With r2SCAN, we obtain for Ti₃Re₂₃Si₃ in R3m a calculated band gap of 0.00 eV.